Calculated properties

B3LYP-D4/C-PCM with no outer waters gives [Si(C₃H₅O₃)(OH)₃](aq) (tetrahedral, singlet, ligand bound by 1 alcohol O, protonated at carboxyl O; ligand, in any protonation state: L-lactate) a bond length from Si to the ligand's alcohol O of 1.634 Å, a shortest bond length from Si to hydroxide of 1.632 Å and a longest bond length from Si to hydroxide of 1.637 Å.